First-principles data

At the rev-vdW-DF2 level, the reaction CH3CH2CH2C* → CH3CH2CHC* + H* on Ru/Si-terminated CsCl-type RuSi(110) (remark: this method missed its lab check) shows an activation barrier relative to the adsorbed reactant of 0.32 eV.
According to RPBE//rev-vdW-DF2, the reaction CNH2* → NH2* + C* on Ru(10-11) has an activation barrier relative to the adsorbed reactant of 1.11 eV.
At the r²SCAN+rVV10//rev-vdW-DF2 level, the reaction Ti(CH3)(Cp)* → Ti(CH3)* + (Cp)* on Si-terminated C54-TiSi2(111) (remark: the same calculation in rev-vdW-DF2 missed its lab check) shows an activation barrier relative to the adsorbed reactant of 1.55 eV.
According to RPBE//rev-vdW-DF2, H atom transfer from adsorbed CHCHCHCHC to the Al-terminated θ-CuAl2(001) surface, leaving CCHCHCHC* has an activation barrier relative to the adsorbed reactant of 0.88 eV.
At the optB88-vdW//rev-vdW-DF2 level, the reaction CHNH* → HCN* + H* on Si-terminated ZrSi2(021) (axes c < a < b) (remark: the same calculation in rev-vdW-DF2 missed its lab check) shows an activation barrier relative to the adsorbed reactant of 1.22 eV.
According to RPBE//rev-vdW-DF2, the reaction CH3C(CH2)(CH3)N* → CH3C(CH3)N* + CH2* on Mo(110) has an activation barrier relative to the adsorbed reactant of 0.59 eV.
At the RPBE//rev-vdW-DF2 level, CCHCHCHCCH2CH2CHO(a) → CCHCHCHCCH2CH2CO(a) + H(a) on the Rh(111) facet shows an activation barrier relative to the adsorbed reactant of 0.13 eV.
At the RPBE//rev-vdW-DF2 level, MoI2* → MoI* + I* on the Si-terminated (10-11) surface of hexagonal MoSi2 (remark: the surface itself rearranges) shows an activation barrier relative to the adsorbed reactant of 0.33 eV.
At the optB88-vdW//rev-vdW-DF2 level, the dissociation of adsorbed Al(CH3CH(CH2)CH3)(Cp) into adsorbed Al(Cp) and CH3CH(CH2)CH3 fragments on the Al/Ni-terminated NiAl(110) surface (remark: the same calculation in rev-vdW-DF2 missed its lab check) shows an activation barrier relative to the adsorbed reactant of 0.40 eV.
At the r²SCAN+rVV10//rev-vdW-DF2 level, the reaction Al(N(CH3)2)3Cl* → Al(N(CH3)2)3* + Cl* on Al-terminated RuAl(100) (remark: the same calculation in rev-vdW-DF2 missed its lab check) shows an activation barrier relative to the adsorbed reactant of 1.01 eV.
At the RPBE//rev-vdW-DF2 level, the elementary step AlH2I* → AlHI* + H* at the Al/Rh-terminated (110) surface of RhAl (remark: a bond is so stretched that an adsorbate may be little more than its pieces) shows an activation barrier relative to the adsorbed reactant of 0.02 eV.
According to optB88-vdW//rev-vdW-DF2, the elementary step Al(N(CH3)2)F* → F* + Al(N(CH3)2)* on the Al/Ir termination of IrAl(110) (remark: the same calculation in rev-vdW-DF2 missed its lab check) has an activation barrier relative to the adsorbed reactant of 1.27 eV.